Computed values

The band of the Hf-Cl stretch of Cl bonded to Hf (one mode per cell) at the reacting site before the step O-H* + (O)2HfCl2* → (O)3HfCl* + HCl (earlier: HfCl4 binds at O-H and loses Cl as HCl, then the grafted group loses Cl as HCl to another O-H) on a-SiO2 surface at a coverage of 4.1 OH/nm² (1.5 nm² per periodic cell) was studied in r2SCAN+rVV10 (remark: such values missed their lab check in r2SCAN+rVV10; one small patch, and a learned potential made the glass; less sure, as it couples to atoms that were held), where its band position (harmonic approximation) equals 397 1/cm and its harmonic wavenumber ν̃ of the deuterated analogue (D instead of H) equals 399 1/cm. A defect pair of a substitutional As atom and Cl at an interstitial site in silicon (charge 0, Cs symmetry, local vibrational mode: the only one, mainly a stretch of Si-Cl) was studied in HSE06 at r2SCAN's lattice, where its harmonic vibrational frequency (64-site supercell, single k-point) equals 559 1/cm.